monoclinic Hf₀.₅Zr₀.₅O₂ (P21/c), epitaxially strained to the (111) plane of the polar phase at +3% biaxial strain, in its own lowest-energy orientation, single Hf₁₆Zr₁₆O₆₄ SQS by r²SCAN (remark: not checked against measurements) => smallest pseudocubic lattice constant 4.991 Å, length of the middle pseudocubic axis 5.162 Å, pseudocubic long-axis length 5.351 Å